| formula | space group | case | functional | remark | result |
|---|---|---|---|---|---|
| In5AlN5As | P1 | neutral In vacancy (site 1 of 5), 24-atom cell | r2SCAN+D3(BJ) | doubtful: a missing or small moment may come from starting with too little spin, or none | density of states N(E) averaged over approximately EF ± 0.4 eV 0.228 states/eV per atom |
| ReUB4 | Cmmm | - | PET-OMat-S (machine-learned potential) | - | ΔEf -0.54 eV atom⁻¹ |
| Hf2TaNbC4 | R-3m | neutral Nb vacancy, 32-atom cell, from the pure elements | PET-OMat-S (machine-learned potential) | - | energy of formation 6.17 eV |
| MoPt2-type Pt2W | - | substitutional Si on the W site (SiW), 1 in 9 | OFR2 | doubtful: it includes the strain energy of another functional's geometry | energy of substitution 0.62 eV |
| BaZrN2 | P4/nmm | - | DFT-r2SCAN | - | V/N 18.3 Å^3/atom |
| PtCd2Ag2 | Cm | - | DFT-r2SCAN | - | V/N 17.7 Å^3/atom |
| Au5Co | - | (101) slab, about 11 Å thick ({331} on the underlying cubic axes), with Zn for the outermost Au | DFT-r2SCAN | - | vacuum work function 4.56 eV |
| AlAg3 | C2/m | (1 0 0) surface, 10.0 Å film | r2SCAN+SOC | - | density of states N(E) averaged over approximately EF ± 0.2 eV 0.282 states/eV per atom |
| BiPd5Mn | P4/mmm | neutral Mn on the Pd site (MnPd) (10-fold site), 28-atom cell, from the pure elements | DFT-PBEsol | - | energy of formation 0.85 eV |
| Al3AuLa3Si2 | P-62m | - | MACE-MPA-0 (machine-learned potential) | - | lowest zone-center optical phonon frequency (negative if imaginary) 52.87 cm-1 |
| VPt3Se8 | P2/m | - | rVV10 | - | a-axis length 6.564 Å; b-axis lattice constant 3.752 Å; c-axis lattice parameter 10.63 Å |
| Ga4Ti2Ca | I4/mmm | (1 0 0) surface, 10.2 Å film | DFT-PBEsol | - | vacuum work function 4.48 eV |
| LaRu2SiAs | I4mm | neutral Ru vacancy, 25-atom cell | r2SCAN+SOC | - | density of states N(E) averaged over approximately EF ± 0.4 eV 0.469 states/eV per atom |
| VScP2O8 | C2/m | - | DFT-r2SCAN | - | V/N 11.2 Å^3/atom |
| LaZn2In | - | (001) film, about 8 Å thick (on the ordered crystal's own axes), with Cd for the outermost In | DFT-r2SCAN | - | vacuum work function 3.59 eV |
| InPd2Zr2Sb | I-42d | - | DFT-HSE06 | - | ΔEf -0.92 eV atom⁻¹ |